NbMn4In [F-43m, No. 216]; LDA+SOC; D(E) averaged from about 0.2 eV below to about 0.2 eV above EF: 1.737 states/eV per atom; max. atomic spin moment ms: 1.827 Bohr magnetons; max. abs. orbital moment on a single atom: 0.024 Bohr magnetons
AgBTe2 [C2/m, No. 12]; r2SCAN+D3(BJ); D(E) averaged from about 0.2 eV below to about 0.2 eV above EF: 0.275 states/eV per atom